First-principles data

With HSE06, we obtain for F on O's site next to La on Hf's site in HfZrO4 (Pc) (polar orthorhombic phase, Hf and Zr in alternate (001) planes, charge +1, spin 1/2, on the O site with 1 Hf and 2 Zr at a mean 2.11 Å, about C1 symmetry, nucleus: Hf with 7 O at 2.02 to 2.27 Å, 2.1 Å from the atom with the most spin) (remark: a lower, rearranged state exists; the isotropic part lacks core polarization) a ¹⁷⁷Hf isotropic hyperfine parameter a_iso of -25.7 MHz and an axial part (A∥ − A_iso)/2 of the ¹⁷⁷Hf hyperfine tensor of -0.84 MHz.

With PBEsol on HSE06 geometries, we obtain for La on Hf's site in HfO2 (Pca21) (charge 0, spin 1/2, about C1 symmetry, nucleus: Hf with 7 O at 2.02 to 2.25 Å, 2.1 Å from the atom with the most spin, mean of 2 alike) (remark: a lower, rearranged state exists; the electron may be partly the host's own; the isotropic part lacks core polarization) a ¹⁷⁷Hf isotropic hyperfine parameter a_iso of -16.1 MHz and an axial part (A∥ − A_iso)/2 of the ¹⁷⁷Hf hyperfine tensor of -0.75 MHz.